First-principles data

Q: What does PBE+D3(BJ) give for CdI2-type TiBr2 (using the TiTe2 cell parameters) (remark: doubtful)?
A: The bare c-axis plasma frequency ω_p,c is 0.591 eV and the ρ_0λ along c is 301.7 10⁻¹⁶ Ω m².